Calculated properties

non-crystalline In–Ga–Zn oxide with [In]:[Ga]:[Zn] = 3:1:1, O atom (of those within 4 Å) whose 1s level changes most at an O vacancy (charge +2) by LAK ΔSCF on r2SCAN geometries (remark: not checked against measurements; a learned potential made the glass; some sites aren't minima in HSE06; some sites include a lasting rearrangement of the glass) => O 1s binding energy shift scatter (1σ, 34 sites) 0.36 eV